DFT results

formula  space group  case  theory  remark  result
Ti5Si4  P41212  Sb substituting for Si (site 2 of 2), 1 in 16  DFT-r2SCAN  -  DOS near E$_{F}$ (about ±0.4 eV) 0.574 states/eV per atom
GaInPd$_{2}$Ti$_{2}$  P$\bar{6}$m2  neutral Ga-on-In antisite defect, 36-atom supercell  DFT-HSE06  -  DOS near E$_{F}$ (about ±0.4 eV) 0.506 states/eV per atom
gamma-GeSe  P63mc  Sn substituting for Ge (site 1 of 2), 1 in 16  DFT (LDA)  -  theoretical HOMO-LUMO gap 0.028 eV
Ga$_{2}$Mg$_{3}$Si$_{3}$N$_{8}$  P$\bar{4}$  neutral Mg monovacancy (site 2 of 2), 32-atom simulation cell, with respect to the elemental phases  DFT-r2SCAN  -  formation energy 6.29 eV
Cu$_{8}$Sb  I4/mmm  -  r2SCAN+SOC  -  volume per atom 12.7 A^3/atom
TiZr$_{2}$S$_{6}$  C2/m  isolated sheet, 2 layers thick  HISS  -  theoretical lowest direct bandgap 1.968 eV
Ir$_{2}$Ti$_{2}$SiGe  P$\bar{6}$m2  -  PET-MAD-S 1.6 (machine-learned potential)  -  formation energy from the elements -0.84 eV per atom
CuAuLa$_{2}$  -  (110)-oriented slab, film thickness ~8 Å, plane indexed on the ordered lattice, Pt replacing the outermost Au atoms  DFT-r2SCAN  -  theoretical bandgap energy 0.00 eV
GeSiCSn  Pmc2$_{1}$  Bi-for-Sn substitution, 1/8 substitution  DFT-HSE06  -  DOS near E$_{F}$ (about ±0.4 eV) 0.093 states/eV per atom
MgSr$_{2}$PoO$_{6}$  C2/m  -  DD-RSH-CAM  -  theoretical HOMO-LUMO gap 4.114 eV
Sn$_{4}$Au$_{5}$ (1 0 1)  I4/m  11.3-Å-thick slab  DFT-PBEsol  -  surface energy per unit area 0.54 J/m^2
NiCo$_{3}$Fe$_{3}$  R3m  -  DFT-PBEsol  without LO-TO splitting  highest optical phonon frequency at Γ 318 cm-1
VFePt2  Pmmn  -  DFT-PBEsol  doubtful  B$_{0}$ 241 GPa
Sc$_{4}$Y  I4/m  -  DFT-PBEsol  -  B$_{0}$ 51 GPa
ZnPt$_{2}$LaSi  P4/nmm  Al-for-Zn substitution, Al doping level: 25%  SG4  -  DOS near E$_{F}$ (about ±0.4 eV) 0.685 states/eV per atom
Pt$_{5}$Ag$_{3}$Ta  Imm2  -  DFT-PBEsol  -  formation energy from the elements -0.22 eV per atom
ZrGeO$_{4}$ (zirconium germanate)  P2$_{1}$/c  (0 1 0) surface, 4.7-Å-thick slab  r2SCAN+rVV10  -  IP 7.82 eV
Ga$_{2}$V$_{2}$Nb (0 0 1)  C2/m  9.7-Å-thick slab  DFT-HSE06  -  net magnetization 0.62 μB/atom
Al$_{3}$InP$_{2}$Sb$_{2}$  P3m1  -  DFT-r2SCAN  -  hole effective mass (harmonic mean over directions) 0.274 m_e
CaSc$_{2}$O$_{4}$ (calcium scandate)  I4$_{1}$/amd  H-for-O substitution, 1/16 substitution  DFT-r2SCAN  -  theoretical largest gap near E$_{F}$ 4.393 eV; theoretical HOMO-LUMO gap 0.000 eV
Al$_{2}$Ga$_{3}$ScN$_{6}$  R3  C-for-N substitution (site 2 of 4), 1/24 substitution  r2SCAN+rVV10  -  cell spin magnetic moment 1 Bohr magnetons; highest spin magnetic moment among all atomic sites 0.383 Bohr magnetons
La$_{4}$Ba$_{2}$As$_{3}$N$_{2}$ (1 0 1)  I4/mmm  9.5-Å-thick slab  vdW-DF3-opt2  -  DOS near E$_{F}$ (about ±0.2 eV) 0.618 states/eV per atom
Ir$_{2}$SrAs$_{2}$ (1 0 0)  I4/mmm  6.1-Å-thick slab  TM  doubtful: it includes the strain energy of another functional's geometry  surface energy per unit area 1.35 J/m^2
CoLiNa$_{2}$H$_{6}$  Fm$\bar{3}$m  -  DFT (LDA)  -  conduction-band effective mass 0.83 m_e
SnCdEu  P6$_{3}$mc  -  DFT-PBEsol  doubtful  DOS near E$_{F}$ (about ±0.4 eV) 2.102 states/eV per atom
NbZr$_{3}$C$_{2}$N$_{2}$ (11$\bar{2}$0)  R$\bar{3}$m  4.8-Å-thick slab  vdW-DF  doubtful: it includes the strain energy of another functional's geometry  surface energy per unit area 3.03 J/m^2
VAgK$_{2}$S$_{4}$  C2/c  neutral K-on-Ag antisite defect, 32-atom simulation cell, with respect to the elemental phases  DFT-PBEsol  doubtful: it relaxed to a cell whose proportions differ from the given one's by over 8%  formation energy -0.76 eV
Ru$_{2}$ScGe$_{2}$  I4/mmm  neutral Ge interstitial, 25-atom simulation cell, with respect to the elemental phases  DFT-r2SCAN  -  formation energy 1.95 eV
GaAl$_{3}$N$_{3}$P  Pm  -  DFT-r2SCAN  -  mean bond length at the Al site for 2-fold coordination 1.929 Å; mean bond length at the Ga site for 2-fold coordination 1.986 Å
FeInB$_{2}$O$_{6}$  R$\bar{3}$  -  DFT-r2SCAN  not the ground state  lattice parameter a 4.739 Å; c lattice constant 15.00 Å
AcCuTeO6  P312  (11-20) surface, 5.2 Å film  DFT-r2SCAN  -  IP 6.75 eV
Au$_{2}$InSb  Pm  Zn-for-In substitution, 1/8 substitution  DFT-HSE06  -  DOS near E$_{F}$ (about ±0.4 eV) 0.347 states/eV per atom